r²SCAN+SOC predicts that a neutral vacant Ge site (Va_Ge) in GePdS (Pca21) (relative to the pure elements, supercell of 24 atoms) (remark: doubtful: it includes the strain energy of another functional's geometry) has a defect formation enthalpy ΔH_f of 3.06 eV. DFT (r2SCAN) gives a neutral vacant Sc site (Va_Sc) (14-fold site) in Mg5Sc3 (I4/mmm) (32-atom host supercell, Mg-rich regime) a defect formation enthalpy ΔH_f of 1.21 eV.